First-principles data

[DFT (PBEsol)] AlCoU (10-10) surface in P-62m, No. 189, 11.2 Å film (remark: doubtful): density of states within about 0.2 eV of the Fermi energy = 1.652 states/eV per atom, maximum local spin moment = 1.627 Bohr magnetons
[r2SCAN meta-GGA] Zn₂Cd₂Mg₃O₇ in Cm, No. 8, copper replacing magnesium (site 3 of 3), 1 in 9: net spin magnetic moment per cell = 1 Bohr magnetons, maximum local spin moment = 0.665 Bohr magnetons
[HSE06 hybrid DFT] indium monophosphide (110) surface, 18.7 Å film: average nearest-neighbor distance = 2.539 Å, film thickness measured between the outermost atomic centers = 17.12 Å, minimum interatomic distance = 2.510 Å
[PET-OMat-S (machine-learned potential)] PdNiGeSi in Pmc21: B0 = 140 GPa
[DFT (PBEsol)] americium trichloride in P6₃/m, No. 176: E_f = -2.07 eV atom⁻¹; vs measured: formation enthalpy -251 kcal/mol (298 K)
[PBEsol+U] CuYF₆ in R-3, No. 148: maximum local spin moment = 1.147 Bohr magnetons
[r2SCAN meta-GGA] Ba2Pt3PdZn4 in P-4m2, neutral Zn vacancy (site 1 of 3), 30-atom cell: avg. 1NN radial relaxation around the defect (+ outward, − inward) = 0.128 Å, maximum atomic displacement in the host lattice = 0.128 Å
[HSE06 hybrid DFT] Pt₂La₂Ge₃ in P2₁/m, No. 11, calcium replacing lanthanum (9-fold site), 1 in 8: density of states within about 0.4 eV of the Fermi energy = 0.285 states/eV per atom
[TM] H₄CoO₂Br₂ in C2/m, No. 12, iodine replacing bromine, 1 in 6: net spin magnetic moment per cell = 9 Bohr magnetons, maximum local spin moment = 2.573 Bohr magnetons
[r2SCAN meta-GGA] Ti₂ZrGeO₈ (100) surface in Cmm2, No. 35, 9.7 Å film: surface energy = 0.97 J/m2
[HSE06 hybrid DFT] In₂ZnNiRh₄ in P4/mmm, No. 123 (remark: doubtful: it includes the strain energy of another functional's geometry): E_f = -0.53 eV atom⁻¹
[SOGGA] CaMg5La4 in P4/mmm, (110) surface, 11.1 Å film: calculated bandgap = 0.00 eV